DFT results

* magnesium zinc oxide (MgZnO2) in P63mc, No. 186, at 3 GPa: DFT-PBEsol lowest zone-center optical phonon frequency (negative if imaginary) 76.01 cm^-1, κl,avg (300 K) 36.96 W/(m K), κL perpendicular to c at 300 K 43.11 W/(m K), c-axis κ_lat at 300 K 24.66 W/(m K), Tr(κL)/3 at 300 K with zero isotopic mass variance 40.41 W/(m K)